First-principles data

According to HISS, HgTe (mercuric telluride) [P6₃/mmc, #194] (1 GPa) (remark: doubtful: it relaxed to a cell whose proportions differ from the given one's by over 8%) has a density of states within about 0.2 eV of the Fermi level of 0.115 states/eV per atom.